We ran r²SCAN on Ti$_{2}$VSi$_{3}$ (space group Amm2) (+1% biaxial strain parallel to (010)) and found that its density of states within about 0.2 eV of the Fermi level is 0.534 states/eV per atom, its energy relative to the unstrained cell is 1.769 meV/atom and its mean in-plane stress, positive in tension is 2.288 GPa.
We ran SCAN on rock-salt CdTe (space group Fm-3m) (+1.6% uniaxial strain along [001], other dimensions held) and found that its density of states within about 0.2 eV of the Fermi level is 0.439 states/eV per atom and its mean Fermi velocity is 5.235 10⁵ m/s.
We ran GFN1-xTB (tight binding) on NbS (space group I4$_{1}$md) (remark: doubtful: it relaxed to a cell whose proportions differ from the given one's by over 8%) and found that its density of states within about 0.2 eV of the Fermi level is 1.937 states/eV per atom and its mean Fermi velocity is 1.297 10⁵ m/s.
When Hf6PdGa2 (space group P-62m) is calculated with MS2, the density of states within about 0.2 eV of the Fermi level is 0.914 states/eV per atom.
When NbSn$_{2}$S$_{6}$ (space group P$\bar{3}$1m) is calculated with WC, the density of states within about 0.2 eV of the Fermi level is 0.253 states/eV per atom.
We ran DFT-LDA on MgZnGe (space group P6$_{3}$/mmc) and found that its density of states within about 0.2 eV of the Fermi level is 0.237 states/eV per atom.
We ran GGA-PBEsol on WNi (space group Pmma) and found that its density of states within about 0.2 eV of the Fermi level is 0.746 states/eV per atom and its mean Fermi velocity is 3.908 10⁵ m/s.
When Ir$_{3}$Co$_{4}$ (space group R3m) is calculated with HSEsol, the density of states within about 0.2 eV of the Fermi level is 0.446 states/eV per atom, the spin polarisation near the Fermi level is -23.16 % and the largest spin moment on one atom is 2.193 μB.
When LuAu$_{2}$ (space group P6/mmm) is calculated with vdW-DF-cx, the density of states within about 0.2 eV of the Fermi level is 0.606 states/eV per atom and the mean Fermi velocity is 6.128 10⁵ m/s.
We ran r²SCAN on karelianite (V$_{2}$O$_{3}$) (+1% biaxial strain parallel to (11$\bar{2}$0)) and found that its density of states within about 0.2 eV of the Fermi level is 0.477 states/eV per atom, its spin polarisation near the Fermi level is 100 %, its largest spin moment on one atom is 1.904 μB, its energy relative to the unstrained cell is 1.050 meV/atom and its mean in-plane stress, positive in tension is 2.235 GPa. Measurements on unstrained V2O3 (R-3c) find an ordered moment of 1.2 μB (for V).
When PtAg$_{3}$Ga$_{4}$ (space group R3) is calculated with LDA (VWN), the density of states within about 0.2 eV of the Fermi level is 0.390 states/eV per atom.
When MnCo$_{5}$ (space group Cmmm) is calculated with WC, the density of states within about 0.2 eV of the Fermi level is 1.570 states/eV per atom, the spin polarisation near the Fermi level is -0.32 % and the largest spin moment on one atom is 2.163 μB.
We ran MS-B86bl on TiCrP (space group P-62m) (+2.4% biaxial strain in the (0001) plane) and found that its density of states within about 0.2 eV of the Fermi level is 0.490 states/eV per atom, its energy relative to the unstrained cell is 17.64 meV/atom and its mean in-plane stress, positive in tension is 9.345 GPa.
When ZnCu$_{2}$O$_{3}$ (space group Cmmm) is calculated with GGA-PBEsol, the density of states within about 0.2 eV of the Fermi level is 0.361 states/eV per atom.
When Cu$_{3}$Ni$_{3}$Sn$_{2}$ (space group Pm) (+1.2% biaxial strain parallel to (010)) is calculated with GGA-PBEsol, the density of states within about 0.2 eV of the Fermi level is 0.499 states/eV per atom, the energy relative to the unstrained cell is 2.667 meV/atom and the mean in-plane stress, positive in tension is 2.757 GPa.
We ran r²SCAN on SnWSe$_{4}$ (space group C2/m) and found that its density of states within about 0.2 eV of the Fermi level is 0.338 states/eV per atom.